Crystal; System; Theory; Remark; Stable charge state across the a-InGaZnO4 band gap [e]
oxygen vacancy near the a-SiO2/a-InGaZnO4 interface; 0.8 Å deep in a-InGaZnO4, measured from interface 1; r2SCAN; "one site in one model; shallow levels aren't counted; a lower structure may be missing"; 2